First-principles data

| Crystal | Space group | Method | Result |
|---|---|---|---|
| triclinic C14H9Cl2N | #2 | r²SCAN+SOC | energy separation of the spin-split valence bands 0.00 meV; k-linear spin-splitting coefficient of the valence band 0.00 eV Å; conduction-band spin splitting 0.00 meV; CB spin-splitting coefficient α 0.00 eV Å |
| trigonal CdScIO6 | #163 | r²SCAN+SOC | energy separation of the spin-split valence bands 0.00 meV; k-linear spin-splitting coefficient of the valence band 0.00 eV Å; conduction-band spin splitting 0.00 meV; CB spin-splitting coefficient α 0.00 eV Å |
| triclinic CaHf15O31 | #1 | r²SCAN+SOC | energy separation of the spin-split valence bands 0.00 meV; k-linear spin-splitting coefficient of the valence band 0.05 eV Å; conduction-band spin splitting 0.00 meV; CB spin-splitting coefficient α 0.05 eV Å |
| trigonal LiTlSiF6 | #149 | r²SCAN+SOC | energy separation of the spin-split valence bands 2 meV; conduction-band spin splitting 4 meV; CB spin-splitting coefficient α 0.09 eV Å |
| monoclinic Cs4AuI2Br | #10 | r²SCAN+SOC | energy separation of the spin-split valence bands 0.00 meV; k-linear spin-splitting coefficient of the valence band 0.00 eV Å; conduction-band spin splitting 0.00 meV; CB spin-splitting coefficient α 0.00 eV Å |
| orthorhombic As2SO6 | #18 | r²SCAN+SOC | energy separation of the spin-split valence bands 0.00 meV; conduction-band spin splitting 13 meV; CB spin-splitting coefficient α 0.19 eV Å |
| K7Au3O2 | I4/mmm | r²SCAN+SOC | energy separation of the spin-split valence bands 0.00 meV; k-linear spin-splitting coefficient of the valence band 0.00 eV Å; conduction-band spin splitting 0.00 meV; CB spin-splitting coefficient α 0.00 eV Å |
| orthorhombic C5H5ClN4 | #64 | r²SCAN+SOC | energy separation of the spin-split valence bands 0.00 meV; k-linear spin-splitting coefficient of the valence band 0.00 eV Å; conduction-band spin splitting 0.00 meV; CB spin-splitting coefficient α 0.00 eV Å |
| trigonal GeSi2H | #164 | r²SCAN+SOC | energy separation of the spin-split valence bands 0.00 meV; k-linear spin-splitting coefficient of the valence band 0.00 eV Å; conduction-band spin splitting 0.00 meV; CB spin-splitting coefficient α 0.00 eV Å |
| Sr2PdO3 | Immm | r²SCAN+SOC | energy separation of the spin-split valence bands 0.00 meV; k-linear spin-splitting coefficient of the valence band 0.00 eV Å; conduction-band spin splitting 0.00 meV; CB spin-splitting coefficient α 0.00 eV Å |
| triclinic LaVON2 | #1 | r²SCAN+SOC | energy separation of the spin-split valence bands 0.00 meV; conduction-band spin splitting 0.00 meV |
| tetragonal Rb2GeCl5F | #107 | r²SCAN+SOC | energy separation of the spin-split valence bands 0.00 meV; conduction-band spin splitting 0.00 meV |
| Y2Ti3O9 | Pnma | r²SCAN+SOC | energy separation of the spin-split valence bands 0.00 meV; k-linear spin-splitting coefficient of the valence band 0.00 eV Å; conduction-band spin splitting 0.00 meV; CB spin-splitting coefficient α 0.00 eV Å |
| triclinic LiUO2(PO4) | #2 | r²SCAN+SOC | energy separation of the spin-split valence bands 0.00 meV; k-linear spin-splitting coefficient of the valence band 0.00 eV Å; conduction-band spin splitting 0.00 meV; CB spin-splitting coefficient α 0.00 eV Å |
| LaYNBr3 | C2/m | r²SCAN+SOC | energy separation of the spin-split valence bands 0.00 meV; k-linear spin-splitting coefficient of the valence band 0.00 eV Å; conduction-band spin splitting 0.00 meV; CB spin-splitting coefficient α 0.00 eV Å |
| orthorhombic InAsS3 | #62 | r²SCAN+SOC | energy separation of the spin-split valence bands 0.00 meV; k-linear spin-splitting coefficient of the valence band 0.00 eV Å; conduction-band spin splitting 0.00 meV; CB spin-splitting coefficient α 0.00 eV Å |
| triclinic Cd(CH4N2S)2(SCN)2·2H2O | #2 | r²SCAN+SOC | energy separation of the spin-split valence bands 0.00 meV; k-linear spin-splitting coefficient of the valence band 0.00 eV Å; conduction-band spin splitting 0.00 meV; CB spin-splitting coefficient α 0.00 eV Å |
| tetragonal Tl2AgScCl6 | #87 | r²SCAN+SOC | energy separation of the spin-split valence bands 0.00 meV; k-linear spin-splitting coefficient of the valence band 0.00 eV Å; conduction-band spin splitting 0.00 meV; CB spin-splitting coefficient α 0.00 eV Å |
| AgHBr3 | P-1 | r²SCAN+SOC | energy separation of the spin-split valence bands 0.00 meV; k-linear spin-splitting coefficient of the valence band 0.00 eV Å; conduction-band spin splitting 0.00 meV; CB spin-splitting coefficient α 0.00 eV Å |
| monoclinic RbHgSbSe3 | #14 | r²SCAN+SOC | energy separation of the spin-split valence bands 0.00 meV; k-linear spin-splitting coefficient of the valence band 0.00 eV Å; conduction-band spin splitting 0.00 meV; CB spin-splitting coefficient α 0.00 eV Å |
| monoclinic SnGeSe2 | #11 | r²SCAN+SOC | energy separation of the spin-split valence bands 0.00 meV; k-linear spin-splitting coefficient of the valence band 0.00 eV Å; conduction-band spin splitting 0.00 meV; CB spin-splitting coefficient α 0.00 eV Å |
| Cs2GeS4 | C2/m | r²SCAN+SOC | energy separation of the spin-split valence bands 0.00 meV; k-linear spin-splitting coefficient of the valence band 0.00 eV Å; conduction-band spin splitting 0.00 meV; CB spin-splitting coefficient α 0.00 eV Å |
| Rb3KCu2Sb2 | Pm | r²SCAN+SOC | energy separation of the spin-split valence bands 0.00 meV; conduction-band spin splitting 0.00 meV; CB spin-splitting coefficient α 0.05 eV Å |
| monoclinic SnIrTe | #14 | r²SCAN+SOC | energy separation of the spin-split valence bands 0.00 meV; k-linear spin-splitting coefficient of the valence band 0.00 eV Å; conduction-band spin splitting 0.00 meV; CB spin-splitting coefficient α 0.00 eV Å |